Lu(HSeO$_3$)(SeO$_3$)·2H$_2$O (space group No. 19) was studied in r2SCAN+rVV10 shifted to the HSE06 gap, where its photon energy hν at the 1 per micron onset of direct absorption equals 6.26 eV, its theoretical E$_{onset}$ − E$_g$ equals 0.13 eV, its photon energy hν at the 10 per micron onset of direct absorption equals 6.31 eV, its α$_{dir}$(589 nm) equals 0.00 per μm and its theoretical maximum power conversion efficiency of a 0.5 μm thick solar cell from direct absorption equals 0.0 %.

Within r2SCAN shifted to the HSE06 gap, BiO$_8$Se$_2$Tl (space group No. 148) is found to have a photon energy hν at the 1 per micron onset of direct absorption of 4.64 eV, a theoretical E$_{onset}$ − E$_g$ of 0.04 eV, a photon energy hν at the 10 per micron onset of direct absorption of 4.96 eV, an α$_{dir}$(589 nm) of 0.00 per μm and a theoretical maximum power conversion efficiency of a 0.5 μm thick solar cell from direct absorption of 0.0 %.

ErLaO$_3$ (space group No. 62) was studied in r2SCAN shifted to the HSE06 gap (remark: 4f levels left out), where its photon energy hν at the 1 per micron onset of direct absorption equals 6.48 eV, its theoretical E$_{onset}$ − E$_g$ equals 0.08 eV, its photon energy hν at the 10 per micron onset of direct absorption equals 6.69 eV, its α$_{dir}$(589 nm) equals 0.00 per μm and its theoretical maximum power conversion efficiency of a 0.5 μm thick solar cell from direct absorption equals 0.0 %.

Br$_8$Mg$_3$Pb (space group No. 166) was studied in r2SCAN+rVV10 shifted to the HSE06 gap, where its photon energy hν at the 1 per micron onset of direct absorption equals 4.64 eV, its theoretical E$_{onset}$ − E$_g$ equals 0.41 eV, its photon energy hν at the 10 per micron onset of direct absorption equals 4.84 eV, its α$_{dir}$(589 nm) equals 0.00 per μm and its theoretical maximum power conversion efficiency of a 0.5 μm thick solar cell from direct absorption equals 0.0 %.

K$_4$Er(P$_3$O$_9$)$_2$Cl·3H$_2$O (space group No. 176) was studied in r2SCAN shifted to the HSE06 gap (remark: 4f levels left out), where its photon energy hν at the 1 per micron onset of direct absorption equals 6.99 eV, its theoretical E$_{onset}$ − E$_g$ equals 0.50 eV, its photon energy hν at the 10 per micron onset of direct absorption equals 8.86 eV, its α$_{dir}$(589 nm) equals 0.00 per μm and its theoretical maximum power conversion efficiency of a 0.5 μm thick solar cell from direct absorption equals 0.0 %.

Within r2SCAN shifted to the HSE06 gap + spin-orbit coupling, BiF$_3$IK (space group No. 12) is found to have a photon energy hν at the 1 per micron onset of direct absorption of 3.10 eV, a theoretical E$_{onset}$ − E$_g$ of 0.12 eV, a photon energy hν at the 10 per micron onset of direct absorption of 3.35 eV, an α$_{dir}$(589 nm) of 0.00 per μm and a theoretical maximum power conversion efficiency of a 0.5 μm thick solar cell from direct absorption of 3.2 %.

BiCl$_6$CsGe (space group No. 149) was studied in r2SCAN shifted to the HSE06 gap + spin-orbit coupling, where its photon energy hν at the 1 per micron onset of direct absorption equals 3.26 eV, its theoretical E$_{onset}$ − E$_g$ equals 0.06 eV, its photon energy hν at the 10 per micron onset of direct absorption equals 3.87 eV, its α$_{dir}$(589 nm) equals 0.00 per μm and its theoretical maximum power conversion efficiency of a 0.5 μm thick solar cell from direct absorption equals 1.6 %.

CeClS (space group No. 61) was studied in r2SCAN+rVV10 shifted to the HSE06 gap, where its photon energy hν at the 1 per micron onset of direct absorption equals 3.10 eV, its theoretical E$_{onset}$ − E$_g$ equals 0.00 eV, its photon energy hν at the 10 per micron onset of direct absorption equals 5.08 eV, its α$_{dir}$(589 nm) equals 0.00 per μm and its theoretical maximum power conversion efficiency of a 0.5 μm thick solar cell from direct absorption equals 3.2 %.

Within r2SCAN shifted to the HSE06 gap, GaO$_8$RbSe$_2$ (space group No. 147) is found to have a photon energy hν at the 1 per micron onset of direct absorption of 5.93 eV, a theoretical E$_{onset}$ − E$_g$ of 0.63 eV, a photon energy hν at the 10 per micron onset of direct absorption of 6.43 eV, an α$_{dir}$(589 nm) of 0.00 per μm and a theoretical maximum power conversion efficiency of a 0.5 μm thick solar cell from direct absorption of 0.0 %.

Within r2SCAN shifted to the HSE06 gap, SrCu2F8 (space group I-4) is found to have a photon energy hν at the 1 per micron onset of direct absorption of 3.99 eV, a theoretical E$_{onset}$ − E$_g$ of 0.07 eV, a photon energy hν at the 10 per micron onset of direct absorption of 4.13 eV, an α$_{dir}$(589 nm) of 0.00 per μm and a theoretical maximum power conversion efficiency of a 0.5 μm thick solar cell from direct absorption of 0.0 %.

Cl$_6$HfPb (space group No. 163) was studied in r2SCAN shifted to the HSE06 gap + spin-orbit coupling, where its photon energy hν at the 1 per micron onset of direct absorption equals 4.66 eV, its theoretical E$_{onset}$ − E$_g$ equals 0.03 eV, its photon energy hν at the 10 per micron onset of direct absorption equals 4.66 eV, its α$_{dir}$(589 nm) equals 0.00 per μm and its theoretical maximum power conversion efficiency of a 0.5 μm thick solar cell from direct absorption equals 0.0 %.

Within r2SCAN shifted to the HSE06 gap, GeO$_5$PbSr (space group No. 15) is found to have a photon energy hν at the 1 per micron onset of direct absorption of 3.34 eV, a theoretical E$_{onset}$ − E$_g$ of 0.52 eV, a photon energy hν at the 10 per micron onset of direct absorption of 3.84 eV, an α$_{dir}$(589 nm) of 0.00 per μm and a theoretical maximum power conversion efficiency of a 0.5 μm thick solar cell from direct absorption of 1.7 %.